Relaxed structures from a DFT study of a neutral S atom on Si's site in clean Si(001)-2×1, with its top two layers of Ge

They can include metastable forms and reference structures, such as a clean host or a free molecule. Learned potentials proposed many of the starting structures, and made any amorphous part.

A slab (Ge32H32SSi191), relaxed in r2SCAN+rVV10 with the first 64 atoms held:
256
Lattice="15.3748 0 0 0 15.3748 0 0 0 32.5" pbc="T T F"
H 1.133 1.922 6
H 2.711 1.922 6
H 4.977 1.922 6
H 6.554 1.922 6
H 8.82 1.922 6
H 10.398 1.922 6
H 12.664 1.922 6
H 14.242 1.922 6
H 1.133 5.766 6
H 2.711 5.766 6
H 4.977 5.766 6
H 6.554 5.766 6
H 8.82 5.766 6
H 10.398 5.766 6
H 12.664 5.766 6
H 14.242 5.766 6
H 1.133 9.609 6
H 2.711 9.609 6
H 4.977 9.609 6
H 6.554 9.609 6
H 8.82 9.609 6
H 10.398 9.609 6
H 12.664 9.609 6
H 14.242 9.609 6
H 1.133 13.453 6
H 2.711 13.453 6
H 4.977 13.453 6
H 6.554 13.453 6
H 8.82 13.453 6
H 10.398 13.453 6
H 12.664 13.453 6
H 14.242 13.453 6
Si 0 1.922 6.968
Si 3.844 1.922 6.968
Si 7.687 1.922 6.968
Si 11.531 1.922 6.968
Si 0 5.766 6.968
Si 3.844 5.766 6.968
Si 7.687 5.766 6.968
Si 11.531 5.766 6.968
Si 0 9.609 6.968
Si 3.844 9.609 6.968
Si 7.687 9.609 6.968
Si 11.531 9.609 6.968
Si 0 13.453 6.968
Si 3.844 13.453 6.968
Si 7.687 13.453 6.968
Si 11.531 13.453 6.968
Si 0 0 8.327
Si 3.844 0 8.327
Si 7.687 0 8.327
Si 11.531 0 8.327
Si 0 3.844 8.327
Si 3.844 3.844 8.327
Si 7.687 3.844 8.327
Si 11.531 3.844 8.327
Si 0 7.687 8.327
Si 3.844 7.687 8.327
Si 7.687 7.687 8.327
Si 11.531 7.687 8.327
Si 0 11.531 8.327
Si 3.844 11.531 8.327
Si 7.687 11.531 8.327
Si 11.531 11.531 8.327
Si 1.922 -0.001 9.682
Si 5.765 -0.001 9.686
Si 9.61 -0.001 9.681
Si 13.453 0.001 9.687
Si 1.922 3.844 9.683
Si 5.765 3.843 9.686
Si 9.609 3.843 9.681
Si 13.452 3.845 9.687
Si 1.922 7.687 9.683
Si 5.766 7.688 9.686
Si 9.609 7.689 9.681
Si 13.453 7.688 9.687
Si 1.923 11.528 9.684
Si 5.765 11.532 9.686
Si 9.61 11.532 9.681
Si 13.453 11.532 9.686
Si 1.92 1.922 11.039
Si 5.762 1.921 11.045
Si 9.61 1.921 11.036
Si 13.452 1.924 11.048
Si 1.922 5.766 11.04
Si 5.764 5.766 11.045
Si 9.61 5.766 11.035
Si 13.452 5.766 11.049
Si 1.926 9.606 11.043
Si 5.765 9.61 11.045
Si 9.612 9.611 11.036
Si 13.455 9.61 11.047
Si 1.921 13.451 11.038
Si 5.764 13.453 11.047
Si 9.609 13.453 11.038
Si 13.453 13.454 11.047
Si 0.004 1.923 12.403
Si 3.837 1.919 12.403
Si 7.691 1.915 12.394
Si 11.523 1.922 12.402
Si 0.005 5.766 12.403
Si 3.841 5.766 12.404
Si 7.693 5.765 12.396
Si 11.523 5.767 12.403
Si 0.006 9.609 12.403
Si 3.845 9.605 12.409
Si 7.694 9.616 12.395
Si 11.528 9.613 12.401
Si 0.005 13.453 12.402
Si 3.837 13.45 12.4
Si 7.692 13.452 12.399
Si 11.525 13.455 12.401
Si 7.696 3.839 13.748
Si 7.696 7.692 13.747
Si 0.004 0 13.76
Si 11.52 0.001 13.761
Si 0.009 3.846 13.763
Si 3.834 3.847 13.761
Si 11.523 3.849 13.764
Si 0.008 7.687 13.762
Si 3.842 7.678 13.775
Si 11.525 7.688 13.76
Si 0.01 11.531 13.762
Si 3.837 11.53 13.762
Si 7.698 11.532 13.761
Si 11.527 11.534 13.76
Si 3.828 15.371 13.76
Si 7.691 15.373 13.759
Si 1.915 -0.001 15.138
Si 9.603 -0.001 15.133
Si 13.449 0 15.102
Si 1.925 3.843 15.14
Si 5.776 3.821 15.094
Si 9.598 3.831 15.134
Si 13.451 3.845 15.106
Si 1.922 7.689 15.141
Si 5.787 7.692 15.112
Si 9.598 7.714 15.126
Si 13.451 7.691 15.106
Si 1.924 11.532 15.137
Si 5.768 11.532 15.101
Si 9.613 11.539 15.134
Si 13.455 11.534 15.103
Si 5.759 15.364 15.097
Si 5.753 1.909 16.45
Si 5.705 5.744 16.411
Si 9.684 5.777 16.434
Si 1.916 1.92 16.504
Si 9.609 1.917 16.504
Si 13.451 1.922 16.453
Si 1.928 5.767 16.501
Si 13.444 5.768 16.452
Si 1.919 9.611 16.504
Si 5.762 9.614 16.458
Si 9.612 9.62 16.504
Si 13.454 9.614 16.456
Si 5.762 13.449 16.458
Si 1.918 13.452 16.504
Si 9.609 13.457 16.505
Si 13.453 13.455 16.456
Si 3.862 1.916 17.838
Si 7.652 1.921 17.818
Si 11.556 1.92 17.838
Si 15.344 1.924 17.839
S 7.65 5.755 17.817
Si 15.349 5.764 17.843
Si 3.865 9.608 17.839
Si 7.662 9.62 17.828
Si 11.558 9.615 17.84
Si 15.348 9.614 17.841
Si 15.348 13.449 17.842
Si 3.864 13.454 17.839
Si 7.661 13.452 17.837
Si 11.556 13.46 17.839
Si 3.87 5.766 17.858
Si 11.553 5.776 17.856
Si 3.885 -0.001 19.205
Si 7.655 0.007 19.191
Si 11.578 0.004 19.206
Si 15.344 0.001 19.192
Si 3.858 3.838 19.194
Si 7.615 3.773 19.248
Si 11.56 3.845 19.19
Si 15.319 3.842 19.204
Si 3.883 7.691 19.205
Si 11.587 7.7 19.209
Si 15.349 7.689 19.193
Si 3.866 11.53 19.192
Si 7.634 11.532 19.208
Si 11.556 11.538 19.195
Si 15.323 11.529 19.209
Si 7.678 7.781 19.266
Si 1.922 0 20.482
Si 9.61 0.015 20.472
Si 1.904 3.836 20.486
Si 9.602 3.879 20.469
Si 1.924 7.686 20.487
Si 9.637 7.693 20.493
Si 1.913 11.523 20.485
Si 9.598 11.543 20.479
Si 5.781 0.001 20.629
Si 13.472 0.002 20.636
Si 13.429 3.847 20.637
Si 5.717 3.854 20.641
Si 5.77 7.672 20.637
Si 13.48 7.691 20.641
Si 5.739 11.528 20.63
Si 13.428 11.533 20.638
Si 1.905 1.915 21.821
Si 9.586 1.946 21.791
Si 1.916 5.76 21.809
Si 9.603 5.781 21.828
Si 1.921 9.605 21.825
Si 9.602 9.632 21.822
Si 1.917 13.45 21.804
Si 9.605 13.47 21.808
Si 5.761 1.922 22.008
Si 13.451 1.925 22.013
Si 5.756 5.763 22.03
Si 13.45 5.768 22.016
Si 5.767 9.602 22.004
Si 13.451 9.611 22.02
Si 5.761 13.452 22.011
Si 13.45 13.456 22.016
Ge 11.46 1.781 23.331
Ge 7.739 2.055 23.343
Ge 0.058 5.642 23.345
Ge 0.063 13.334 23.336
Ge 7.739 13.305 23.348
Ge 3.775 13.575 23.337
Ge 11.459 13.57 23.335
Ge 3.778 1.764 23.354
Ge 0.046 2.069 23.366
Ge 7.74 5.634 23.36
Ge 3.77 5.881 23.357
Ge 11.473 5.897 23.358
Ge 3.792 9.451 23.364
Ge 11.477 9.466 23.369
Ge 7.737 9.746 23.354
Ge 0.052 9.758 23.366
Ge 0.956 0.012 24.216
Ge 2.857 3.821 24.191
Ge 10.552 3.834 24.183
Ge 0.968 7.699 24.196
Ge 8.662 7.693 24.195
Ge 2.877 11.516 24.189
Ge 10.586 11.516 24.238
Ge 8.656 15.366 24.17
Ge 8.191 3.837 25.039
Ge 0.499 3.861 25.045
Ge 8.195 11.529 25.044
Ge 0.515 11.555 25.036
Ge 3.324 15.351 25.043
Ge 11.011 15.369 25.014
Ge 3.331 7.667 25.05
Ge 11.025 7.681 25.05

A slab (Ge32H32SSi191), relaxed in r2SCAN+rVV10 with the first 64 atoms held:
256
Lattice="15.3748 0 0 0 15.3748 0 0 0 32.5" pbc="T T F"
H 1.133 1.922 6
H 2.711 1.922 6
H 4.977 1.922 6
H 6.554 1.922 6
H 8.82 1.922 6
H 10.398 1.922 6
H 12.664 1.922 6
H 14.242 1.922 6
H 1.133 5.766 6
H 2.711 5.766 6
H 4.977 5.766 6
H 6.554 5.766 6
H 8.82 5.766 6
H 10.398 5.766 6
H 12.664 5.766 6
H 14.242 5.766 6
H 1.133 9.609 6
H 2.711 9.609 6
H 4.977 9.609 6
H 6.554 9.609 6
H 8.82 9.609 6
H 10.398 9.609 6
H 12.664 9.609 6
H 14.242 9.609 6
H 1.133 13.453 6
H 2.711 13.453 6
H 4.977 13.453 6
H 6.554 13.453 6
H 8.82 13.453 6
H 10.398 13.453 6
H 12.664 13.453 6
H 14.242 13.453 6
Si 0 1.922 6.968
Si 3.844 1.922 6.968
Si 7.687 1.922 6.968
Si 11.531 1.922 6.968
Si 0 5.766 6.968
Si 3.844 5.766 6.968
Si 7.687 5.766 6.968
Si 11.531 5.766 6.968
Si 0 9.609 6.968
Si 3.844 9.609 6.968
Si 7.687 9.609 6.968
Si 11.531 9.609 6.968
Si 0 13.453 6.968
Si 3.844 13.453 6.968
Si 7.687 13.453 6.968
Si 11.531 13.453 6.968
Si 0 0 8.327
Si 3.844 0 8.327
Si 7.687 0 8.327
Si 11.531 0 8.327
Si 0 3.844 8.327
Si 3.844 3.844 8.327
Si 7.687 3.844 8.327
Si 11.531 3.844 8.327
Si 0 7.687 8.327
Si 3.844 7.687 8.327
Si 7.687 7.687 8.327
Si 11.531 7.687 8.327
Si 0 11.531 8.327
Si 3.844 11.531 8.327
Si 7.687 11.531 8.327
Si 11.531 11.531 8.327
Si 1.923 0.002 9.685
Si 5.765 0 9.687
Si 9.608 0 9.682
Si 1.922 3.844 9.684
Si 5.765 3.843 9.686
Si 9.608 3.843 9.681
Si 13.453 3.843 9.685
Si 1.922 7.687 9.683
Si 5.765 7.688 9.686
Si 9.609 7.688 9.681
Si 13.453 7.688 9.685
Si 1.923 11.528 9.685
Si 5.764 11.531 9.687
Si 9.608 11.531 9.682
Si 13.454 11.536 9.683
Si 13.454 15.371 9.683
Si 1.926 1.926 11.045
Si 5.764 1.922 11.048
Si 9.609 1.922 11.038
Si 13.459 1.916 11.038
Si 1.92 5.766 11.041
Si 5.763 5.766 11.046
Si 9.61 5.766 11.036
Si 13.452 5.766 11.045
Si 1.928 9.604 11.046
Si 5.765 9.609 11.048
Si 9.61 9.61 11.038
Si 13.461 9.616 11.036
Si 1.917 13.452 11.038
Si 5.761 13.453 11.048
Si 9.605 13.453 11.039
Si 13.448 13.453 11.049
Si 0.004 1.92 12.401
Si 3.844 1.927 12.413
Si 7.689 1.92 12.402
Si 11.534 1.912 12.387
Si 0.002 5.766 12.402
Si 3.839 5.766 12.404
Si 7.691 5.765 12.398
Si 11.525 5.767 12.398
Si 0.005 9.611 12.401
Si 3.847 9.601 12.415
Si 7.69 9.61 12.402
Si 11.536 9.622 12.385
Si 0 13.452 12.402
Si 3.832 13.452 12.401
Si 7.687 13.452 12.402
Si 11.518 13.454 12.405
Si 11.537 3.834 13.74
Si 11.536 7.702 13.737
Si 3.822 -0.001 13.763
Si 7.684 0 13.762
Si 11.512 0.002 13.761
Si 15.371 -0.001 13.761
Si 0.007 3.842 13.759
Si 7.699 3.847 13.759
Si 3.84 3.857 13.777
Si 0.005 7.689 13.759
Si 3.841 7.671 13.783
Si 7.696 7.684 13.757
Si 0.001 11.531 13.762
Si 3.827 11.53 13.763
Si 7.69 11.53 13.762
Si 11.518 11.531 13.761
Si 9.593 0.001 15.139
Si 13.44 -0.001 15.103
Si 1.918 3.841 15.14
Si 5.784 3.837 15.123
Si 9.626 3.821 15.107
Si 13.451 3.842 15.102
Si 1.914 7.69 15.142
Si 5.786 7.686 15.131
Si 9.623 7.719 15.101
Si 13.449 7.692 15.101
Si 1.914 11.531 15.139
Si 5.758 11.533 15.101
Si 9.602 11.533 15.139
Si 13.446 11.532 15.104
Si 1.907 15.372 15.139
Si 5.751 15.367 15.101
Si 9.827 5.774 16.338
Si 13.468 5.768 16.446
Si 1.902 1.919 16.505
Si 5.736 1.912 16.457
Si 9.6 1.927 16.503
Si 13.439 1.92 16.453
Si 1.907 5.765 16.498
Si 5.679 5.757 16.488
Si 1.904 9.611 16.507
Si 5.741 9.616 16.462
Si 9.603 9.608 16.503
Si 13.44 9.611 16.455
Si 5.747 13.45 16.459
Si 1.905 13.451 16.507
Si 9.596 13.454 16.506
Si 13.438 13.454 16.457
Si 3.842 1.914 17.845
Si 7.637 1.947 17.819
Si 11.542 1.914 17.839
Si 15.33 1.921 17.841
Si 11.591 5.775 17.842
Si 15.349 5.766 17.842
Si 3.845 9.61 17.847
Si 7.644 9.589 17.824
Si 11.544 9.612 17.842
Si 15.331 9.614 17.844
Si 7.643 13.449 17.836
Si 15.333 13.449 17.842
Si 3.849 13.451 17.843
Si 11.541 13.456 17.84
Si 3.814 5.765 17.881
S 7.481 5.753 17.937
Si 7.639 0.015 19.194
Si 3.824 3.829 19.211
Si 11.539 3.847 19.177
Si 15.296 3.844 19.198
Si 3.85 7.697 19.218
Si 11.56 7.692 19.201
Si 15.319 7.689 19.196
Si 3.849 11.531 19.205
Si 7.618 11.517 19.214
Si 11.534 11.534 19.198
Si 15.298 11.532 19.21
Si 3.871 15.37 19.209
Si 11.556 15.373 19.207
Si 15.324 15.372 19.197
Si 7.56 3.823 19.26
Si 7.598 7.702 19.251
Si 1.868 3.838 20.495
Si 9.577 3.889 20.452
Si 1.89 7.692 20.495
Si 9.59 7.665 20.469
Si 1.886 11.528 20.484
Si 9.578 11.536 20.483
Si 1.907 15.372 20.483
Si 9.588 15.365 20.477
Si 13.404 3.847 20.629
Si 13.447 7.695 20.642
Si 5.722 11.525 20.643
Si 13.406 11.532 20.643
Si 5.764 15.37 20.633
Si 13.449 15.366 20.639
Si 5.674 3.847 20.677
Si 5.721 7.677 20.667
Si 1.887 1.914 21.825
Si 9.549 1.938 21.767
Si 1.891 5.765 21.82
Si 9.579 5.77 21.832
Si 1.889 9.613 21.83
Si 9.575 9.608 21.797
Si 1.901 13.45 21.815
Si 9.602 13.453 21.827
Si 5.745 1.905 22.029
Si 13.421 1.923 22
Si 13.42 5.766 22.01
Si 5.757 9.608 22.033
Si 13.398 9.611 22.026
Si 5.769 13.452 22.021
Si 13.402 13.452 22.031
Si 5.737 5.765 22.057
Ge 11.426 1.795 23.31
Ge 11.405 9.533 23.34
Ge 0.025 13.317 23.343
Ge 3.774 13.581 23.343
Ge 3.758 1.777 23.364
Ge 7.732 2.035 23.352
Ge 0.014 2.056 23.362
Ge 0.022 5.639 23.354
Ge 7.726 5.64 23.383
Ge 3.745 5.897 23.375
Ge 11.454 5.912 23.366
Ge 3.765 9.471 23.36
Ge 0.009 9.759 23.361
Ge 7.738 9.765 23.365
Ge 7.738 13.27 23.372
Ge 11.423 13.512 23.366
Ge 2.832 3.832 24.2
Ge 10.524 3.847 24.169
Ge 0.932 7.703 24.192
Ge 8.672 7.704 24.189
Ge 2.853 11.531 24.197
Ge 8.667 15.34 24.164
Ge 0.94 15.371 24.189
Ge 10.715 11.517 24.564
Ge 0.467 3.848 25.044
Ge 8.17 3.825 25.043
Ge 11.031 7.723 25.023
Ge 0.484 11.544 25.046
Ge 3.306 15.358 25.042
Ge 11.021 15.371 24.985
Ge 3.294 7.691 25.054
Ge 8.195 11.516 25.081

A slab (Ge32H32SSi191), relaxed in r2SCAN+rVV10 with the first 64 atoms held:
256
Lattice="15.3748 0 0 0 15.3748 0 0 0 32.5" pbc="T T F"
H 1.133 1.922 6
H 2.711 1.922 6
H 4.977 1.922 6
H 6.554 1.922 6
H 8.82 1.922 6
H 10.398 1.922 6
H 12.664 1.922 6
H 14.242 1.922 6
H 1.133 5.766 6
H 2.711 5.766 6
H 4.977 5.766 6
H 6.554 5.766 6
H 8.82 5.766 6
H 10.398 5.766 6
H 12.664 5.766 6
H 14.242 5.766 6
H 1.133 9.609 6
H 2.711 9.609 6
H 4.977 9.609 6
H 6.554 9.609 6
H 8.82 9.609 6
H 10.398 9.609 6
H 12.664 9.609 6
H 14.242 9.609 6
H 1.133 13.453 6
H 2.711 13.453 6
H 4.977 13.453 6
H 6.554 13.453 6
H 8.82 13.453 6
H 10.398 13.453 6
H 12.664 13.453 6
H 14.242 13.453 6
Si 0 1.922 6.968
Si 3.844 1.922 6.968
Si 7.687 1.922 6.968
Si 11.531 1.922 6.968
Si 0 5.766 6.968
Si 3.844 5.766 6.968
Si 7.687 5.766 6.968
Si 11.531 5.766 6.968
Si 0 9.609 6.968
Si 3.844 9.609 6.968
Si 7.687 9.609 6.968
Si 11.531 9.609 6.968
Si 0 13.453 6.968
Si 3.844 13.453 6.968
Si 7.687 13.453 6.968
Si 11.531 13.453 6.968
Si 0 0 8.327
Si 3.844 0 8.327
Si 7.687 0 8.327
Si 11.531 0 8.327
Si 0 3.844 8.327
Si 3.844 3.844 8.327
Si 7.687 3.844 8.327
Si 11.531 3.844 8.327
Si 0 7.687 8.327
Si 3.844 7.687 8.327
Si 7.687 7.687 8.327
Si 11.531 7.687 8.327
Si 0 11.531 8.327
Si 3.844 11.531 8.327
Si 7.687 11.531 8.327
Si 11.531 11.531 8.327
Si 1.923 0 9.681
Si 5.767 0.001 9.688
Si 9.609 0 9.683
Si 13.453 0 9.686
Si 1.922 3.841 9.68
Si 5.77 3.843 9.689
Si 9.605 3.845 9.687
Si 13.454 3.842 9.686
Si 1.922 7.687 9.682
Si 5.764 7.688 9.681
Si 9.61 7.687 9.679
Si 13.453 7.687 9.687
Si 1.922 11.534 9.68
Si 5.769 11.535 9.686
Si 9.605 11.528 9.689
Si 13.453 11.532 9.686
Si 1.924 1.921 11.038
Si 9.614 1.923 11.042
Si 13.457 1.921 11.047
Si 1.916 5.764 11.034
Si 5.75 5.774 11.044
Si 9.62 5.777 11.043
Si 13.457 5.764 11.045
Si 1.915 9.612 11.034
Si 5.746 9.604 11.04
Si 9.617 9.596 11.045
Si 13.456 9.609 11.045
Si 1.924 13.453 11.038
Si 9.613 13.451 11.042
Si 13.456 13.453 11.047
Si 5.769 1.924 11.051
Si 5.769 13.452 11.051
Si 7.676 9.686 12.348
Si 0.009 1.92 12.401
Si 3.841 1.92 12.401
Si 7.698 1.929 12.4
Si 11.532 1.921 12.403
Si 7.684 5.691 12.352
Si 0.006 5.764 12.402
Si 3.83 5.759 12.397
Si 11.534 5.762 12.402
Si 0.005 9.61 12.402
Si 3.83 9.617 12.396
Si 11.533 9.612 12.403
Si 7.697 13.448 12.401
Si 0.009 13.454 12.401
Si 3.841 13.455 12.402
Si 11.531 13.454 12.402
Si 3.842 7.688 13.735
S 7.687 7.688 13.746
Si 11.54 7.687 13.748
Si 0.016 0 13.761
Si 3.843 0 13.762
Si 7.705 0.001 13.765
Si 11.532 0 13.762
Si 0.011 3.841 13.759
Si 3.836 3.84 13.761
Si 7.699 3.842 13.781
Si 11.528 3.841 13.763
Si 0.018 7.687 13.757
Si 0.011 11.532 13.759
Si 3.837 11.534 13.761
Si 7.698 11.533 13.78
Si 11.528 11.533 13.763
Si 1.931 0 15.137
Si 5.774 0 15.102
Si 13.462 0 15.104
Si 1.923 3.841 15.137
Si 5.765 3.833 15.105
Si 9.617 3.836 15.144
Si 13.459 3.841 15.104
Si 1.94 7.686 15.136
Si 5.707 7.691 15.138
Si 13.46 7.687 15.106
Si 1.923 11.533 15.136
Si 5.766 11.54 15.107
Si 9.617 11.536 15.142
Si 13.459 11.533 15.104
Si 9.621 15.373 15.138
Si 9.737 7.68 15.229
Si 5.796 5.755 16.447
Si 1.93 1.92 16.504
Si 5.774 1.916 16.46
Si 9.62 1.915 16.51
Si 13.461 1.92 16.456
Si 9.618 5.745 16.518
Si 1.936 5.765 16.497
Si 13.462 5.764 16.453
Si 1.935 9.609 16.498
Si 5.793 9.622 16.451
Si 9.616 9.623 16.513
Si 13.461 9.61 16.452
Si 1.93 13.454 16.503
Si 5.774 13.459 16.461
Si 9.619 13.456 16.508
Si 13.461 13.454 16.457
Si 3.877 1.923 17.84
Si 7.673 1.918 17.841
Si 11.568 1.922 17.843
Si 15.358 1.919 17.839
Si 3.887 5.771 17.825
Si 7.676 5.764 17.847
Si 11.573 5.761 17.843
Si 15.362 5.768 17.834
Si 3.885 9.606 17.829
Si 7.675 9.61 17.846
Si 11.57 9.612 17.84
Si 15.361 9.605 17.834
Si 3.876 13.452 17.839
Si 7.672 13.456 17.84
Si 11.567 13.451 17.842
Si 15.359 13.455 17.838
Si 3.879 -0.001 19.195
Si 7.649 -0.001 19.207
Si 11.567 -0.001 19.196
Si 15.335 -0.001 19.204
Si 3.913 3.846 19.197
Si 7.677 3.84 19.196
Si 11.598 3.839 19.21
Si 15.363 3.844 19.19
Si 3.886 7.688 19.186
Si 7.651 7.687 19.206
Si 11.565 7.687 19.191
Si 15.337 7.687 19.2
Si 3.91 11.53 19.199
Si 7.676 11.534 19.196
Si 11.595 11.534 19.208
Si 15.362 11.529 19.188
Si 1.922 -0.001 20.481
Si 9.612 0 20.484
Si 1.947 3.847 20.473
Si 9.634 3.843 20.484
Si 1.928 7.687 20.473
Si 9.613 7.688 20.484
Si 1.944 11.527 20.475
Si 9.632 11.532 20.484
Si 5.754 -0.001 20.634
Si 5.801 3.843 20.633
Si 13.493 3.842 20.637
Si 5.756 7.687 20.633
Si 13.442 7.686 20.63
Si 5.8 11.531 20.633
Si 13.492 11.53 20.635
Si 13.443 15.373 20.635
Si 1.941 1.924 21.81
Si 9.627 1.921 21.816
Si 1.938 5.766 21.807
Si 9.622 5.765 21.814
Si 1.94 9.606 21.81
Si 9.622 9.61 21.816
Si 1.936 13.447 21.808
Si 9.624 13.454 21.814
Si 5.78 1.922 22.011
Si 13.471 1.92 22.015
Si 5.782 5.764 22.012
Si 13.467 5.765 22.012
Si 5.782 9.61 22.011
Si 13.467 9.607 22.012
Si 5.779 13.452 22.011
Si 13.469 13.45 22.014
Ge 3.802 5.634 23.346
Ge 0.073 5.901 23.347
Ge 0.072 9.467 23.349
Ge 3.805 9.75 23.35
Ge 3.801 13.321 23.346
Ge 0.074 13.588 23.35
Ge 0.076 1.778 23.352
Ge 7.759 1.782 23.351
Ge 3.804 2.063 23.351
Ge 11.492 2.057 23.352
Ge 11.49 5.631 23.351
Ge 7.757 5.9 23.354
Ge 7.756 9.471 23.354
Ge 11.49 9.745 23.351
Ge 11.49 13.316 23.351
Ge 7.757 13.59 23.35
Ge 2.893 0.004 24.193
Ge 10.577 0 24.191
Ge 0.987 3.84 24.184
Ge 8.673 3.841 24.188
Ge 2.889 7.692 24.189
Ge 10.574 7.688 24.192
Ge 0.992 11.527 24.18
Ge 8.672 11.529 24.187
Ge 3.35 3.85 25.036
Ge 11.036 3.844 25.036
Ge 0.525 7.683 25.039
Ge 8.209 7.685 25.041
Ge 3.353 11.536 25.036
Ge 11.035 11.531 25.038
Ge 0.534 15.371 25.039
Ge 8.212 15.373 25.041
